At the PBEsol on HSE06 geometries level, substitutional N on the O site next to a vacancy on the O sublattice in α-Al2O3 (charge +2, spin 1/2, about C1 symmetry, nucleus: Al with 4 O at 1.80 to 1.92 Å and 1 N at 1.92 Å, 1.92 Å from the atom with the most spin) (remark: the isotropic part lacks core polarization) shows an isotropic ²⁷Al hyperfine coupling a of -18.1 MHz and an axial ²⁷Al hyperfine coupling b (A∥ = a + 2b) of 1.18 MHz.
At the r2SCAN on HSE06 geometries level, Si on N's site in wurtzite AlN (P63mc) (charge 0, spin 1/2, about C1 symmetry, nucleus: Al with 3 N at 1.86 to 1.89 Å and 1 Si at 2.27 Å, 2.27 Å from the atom with the most spin) (remark: the isotropic part lacks core polarization) shows an isotropic ²⁷Al hyperfine coupling a of 105 MHz and an axial ²⁷Al hyperfine coupling b (A∥ = a + 2b) of 17.6 MHz.